Calculated properties

Lu6WO12 (space group R-3, rhombohedral), W on the Lu site (WLu), in the growth that favours it most
functional: r²SCAN with HSE06 band edges
remark: further charges may be stable
formation energy at the VBM for charge state +3: -7.90 eV
formation energy at the VBM for charge state +2: -4.83 eV
formation energy at the VBM for charge state +1: -1.46 eV

Ca3Ir2Sn4 (space group C2/m, monoclinic), 193Ir Mössbauer spectroscopy
functional: r²SCAN
Mössbauer quadrupole splitting of iridium: 2.73 mm/s
zz component of the Ir electric-field-gradient tensor in its principal axis system: 17.5 ×10²¹ V/m²
EFG asymmetry parameter η at the Ir site: 0.26

IrPt2Cu (space group Cmmm)
functional: r²SCAN
zz component of the Ir electric-field-gradient tensor in its principal axis system: 6.68 ×10²¹ V/m²
EFG asymmetry parameter η at the Ir site: 0.14
magnitude of e²qQ/h at the Ir site: 132 MHz
maximum iridium nuclear quadrupole resonance (NQR) frequency: 66.1 MHz
zz component of the Pt electric-field-gradient tensor in its principal axis system: 2.84 ×10²¹ V/m²
EFG asymmetry parameter η at the Pt site: 0.65

Ba2RhPtGe (space group P4/nmm, tetragonal)
functional: r²SCAN
zz component of the Rh electric-field-gradient tensor in its principal axis system: -1.68 ×10²¹ V/m²
zz component of the Pt electric-field-gradient tensor in its principal axis system: 7.15 ×10²¹ V/m²
EFG asymmetry parameter η at the Pt site: 0.00